- Zr<sub>3</sub>Ni<sub>4</sub>Si<sub>2</sub>(10-10) slab [P-62m], 5.4 Å slab: r2SCAN+rVV10 work function 3.68 eV
- Ti12Mo2FeNi [Cmmm]: r²SCAN density of states within about 0.4 eV of the Fermi level 1.275 states/eV per atom, energy of mixing from Ti6MoFe and Ti6MoNi in the I4/mmm structure -5.420 meV/atom
- Ti<sub>4</sub>Ni<sub>2</sub>P<sub>3</sub> [Amm2], neutral titanium monovacancy (site 2 of 3), 36-atom supercell: OFR2 density of states within about 0.4 eV of the Fermi level 0.644 states/eV per atom
- Hf<sub>2</sub>Nb<sub>2</sub>CN<sub>2</sub>(1 0 0) slab [Imm2], 6.6 Å slab: r²SCAN surface energy 1.74 J/m²
- kesterite-type Cu<sub>2</sub>ZnSnS<sub>4</sub>, calcium atom occupying a zinc lattice site, substituted fraction x = 1/4: MACE-MPA-0 (machine-learned potential) substitution energy -1.73 eV
- LaSc<sub>2</sub>O<sub>4</sub> [I4<sub>1</sub>/amd], lutetium atom occupying a scandium lattice site, substituted fraction x = 1/8: mBEEF (remark: doubtful: it includes the strain energy of another functional's geometry) substitution energy 0.24 eV
- IrNiSi(1 0 0) slab [P4/nmm], 12.2 Å slab: r2SCAN+rVV10 (remark: doubtful: it includes the strain energy of another functional's geometry) surface energy 2.55 J/m²
- Ta7Cu6 [R-3m], Zr substituting for Ta (12-fold site), 1 in 28: HSEsol density of states within about 0.4 eV of the Fermi level 0.541 states/eV per atom
- InGa<sub>2</sub>N<sub>2</sub>As(1 0 0) slab [Imm2], 3.4 Å slab: r²SCAN mean distance to the nearest neighbour 1.963 Å, distance between the film's outermost nuclei 5.727 Å, shortest distance between two atoms 1.833 Å
- BaNiGa<sub>2</sub>(10-10) slab [R-3m], 6.0 Å slab: HSE work function 3.16 eV
- LaPtBN(1 0 0) slab [P4/nmm], 9.5 Å slab: r2SCAN+SOC work function 3.07 eV
- SiO<sub>2</sub> [Pmma], fluorine atom occupying an oxygen lattice site (site 2 of 4), substituted fraction x = 1/24: RS-DDH net spin moment of the cell 1 μB